Simulation summary

Sm5Ir2Tl (I4/mcm, #140); r2SCAN; cell volume per atom: 26.9 A^3/atom
La4Ce7O20(112) surface (P-1, #2); r2SCAN; surface energy γ: 0.80 J m⁻²
LuTaO4 (P2/c, #13); HSE06; theoretical minimum direct band gap: 6.16 eV; theoretical fundamental gap including spin–orbit effects: 6.02 eV; crystallographic density Dx: 9.39 g/cm^3; formation energy ΔEcp relative to the most competing phases: -60 meV/atom [measured: LuTaO4 (phase not stated): density 9.75 g/cm³]
Y2BeO4 (Pnma, #62); r2SCAN; crystallographic density Dx: 4.58 g/cm^3; formation energy ΔEcp relative to the most competing phases: 29 meV/atom; atomisation energy per atom: 6.93 eV atom⁻¹
Y2Ni2Se (R-3m, #166); r²SCAN, with independent particles; k (film, λ = 365 nm): 2.00; film RI at 365 nm: 2.45
defect chalcopyrite ZnAl2Te4, temperature: 300; HSE06; lattice thermal conductivity along the most conductive direction at room temperature from the Boltzmann transport equation with HSE06: 6.34 W/(m K); direction-averaged LTC in the isotopically pure limit at room temperature (phonon BTE at the HSE06 level): 5.98 W/(m K); HSE06-BTE ratio of four-phonon to total scattering for heat-conducting modes at room temperature: 8.6 %; mean free path above which phonons carry half of the heat at room temperature (Boltzmann transport, HSE06): 102.0 nm; phonon thermal conductivity along a at room temperature from the BTE with HSE06 force constants: 5.57 W/(m K); κ_lat along the b axis at room temperature from the phonon Boltzmann equation in HSE06: 5.57 W/(m K)
SnO2 (Pbcn); a learned potential, quasi-harmonic to first order, on a structure that the potential relaxed and DFT didn't; mean linear thermal expansivity at room temperature calculated with a machine-learned force field (MLFF): 3.6 10⁻⁶/K; linear thermal expansivity α averaged over 300–1000 K with a machine-learned force field: 4.9 10⁻⁶/K; mean Grüneisen constant at room temperature using a machine-learned force field: 0.87; thermal pressure coefficient at room temperature from a machine-learning potential: 2.26 MPa/K; linear thermal expansion coefficient along the a axis at room temperature from a machine-learning potential: 5.5 10⁻⁶/K; MLIP-predicted axial thermal expansion coefficient αb at room temperature: 3.0 10⁻⁶/K [measured: SnO2 (rutile, P42/mnm): Grüneisen parameter 0.892 (298 K, thermodynamic, from measured expansion, bulk modulus and heat capacity), linear thermal expansion coefficient 4 10⁻⁶/K (in the basal plane); SnO2 (tetragonal, P42/mnm): linear thermal expansion coefficient 4.32 10⁻⁶/K]
PbSi3(001) surface (P-4m2, #115); r2SCAN; surface energy γ: 0.67 J m⁻²
SmPtGe (Pnma, #62); isotropic Eliashberg theory in PBEsol; isotropic Eliashberg Tc: 1.4 K
Pd6AuTe (Fm-3m, #225); r2SCAN; cell volume per atom: 16.0 A^3/atom
RbAu3Cd5(023) surface (Cmcm, #63); r2SCAN; WF: 3.39 eV
BaS3 (P-421m, #113); r2SCAN; crystallographic density Dx: 3.85 g/cm^3; formation energy ΔEcp relative to the most competing phases: -28 meV/atom; atomisation energy per atom: 4.01 eV atom⁻¹ [measured: density 3.94 g/cm³]
SrPd2Zn2 (I4/mmm), (110) surface; r2SCAN; surface energy γ: 0.98 J m⁻²
CrVO4-III; Boltzmann equation in r²SCAN+U (remark: without scattering by spins); ratio of κph along the most conductive direction to that along the least conductive (300 K, Boltzmann equation, r²SCAN+U): 1.10; r2SCAN+U BTE phonon thermal conductivity κph in the direction of poorest heat conduction at room temperature: 26.45 W/(m K); directionally averaged κL at room temperature (BTE, r2SCAN+U): 28.24 W/(m K); r2SCAN+U direction-averaged lattice thermal conductivity κL for 50 nm grains at room temperature: 11.9 W/(m K)
SrSb3O6 (R-3, #148); PBEsol; E_form: -1.57 eV atom⁻¹
BaSnF6 (R-3); r²SCAN+rVV10; G: 29 GPa; Young's modulus: 74 GPa
Tl3AgTe2 (P21/c, #14); AMSET without the carriers' screening of phonons (r²SCAN's bands fitted to HSE06's, with spin-orbit coupling); μp at 600 K from AMSET: 8 cm² V⁻¹ s⁻¹; maximum p-type power factor at 600 K from AMSET: 7.0 μW/(cm K²); AMSET thermopower at 600 K for 10¹⁹ cm⁻³ hole doping: 426 μV K⁻¹; peak p-type ZT at 600 K with an assumed lattice thermal conductivity: 0.36; second-best-axis μp at 600 K computed with AMSET: 10 cm² V⁻¹ s⁻¹; polar optical phonon scattering rate of holes in the pure crystal at 600 K: 187.6 per ps
GeSiO4 (I-4, #82); AMSET without the carriers' screening of phonons (r²SCAN's bands fitted to HSE06's, with spin-orbit coupling); Fröhlich scattering fraction for electrons in the impurity-free crystal at 600 K: 94 %; AMSET n-type PF_best/PF_worst at 600 K and the optimal doping for the best axis: 1.0; peak n-type thermoelectric power factor S²σ at 600 K along the most favorable axis, from AMSET: 1.7 μW/(cm K²); electrical conductivity at an electron concentration of 10¹⁹ cm⁻³ and 600 K (AMSET): 15 S/cm; AMSET-calculated mobility at 600 K for an electron concentration of 10¹⁹ cm⁻³: 9 cm² V⁻¹ s⁻¹
Sc2ZrTe4 (C2/m); r²SCAN+rVV10; crystallographic density Dx: 5.80 g/cm^3; formation energy ΔEcp relative to the most competing phases: 30 meV/atom; atomisation energy per atom: 4.77 eV atom⁻¹; DOS(EF): 0.23 per eV per atom
Zr3Ni6Al2 (Im-3m); r2SCAN; cell volume per atom: 14.2 A^3/atom
Ca3Nb6O11 (P-3m1, #164); r2SCAN; ε∞ (r2SCAN): 6.70
Cu2InAlSe2S2 (P1, #1); HSE06; cell volume per atom: 21.6 A^3/atom
MgAl10O16 (Cm, #8); r2SCAN; ε∞ (r2SCAN): 2.97
FeIr7 (Fm-3m, #225); r2SCAN; site magnetic moment (max.): 3.43 Bohr magnetons; Js: 0.00 T; absolute spin polarisation at the Fermi level: 0.00 %; energy advantage of parallel spin alignment over the best alternative arrangement: -46 meV per magnetic atom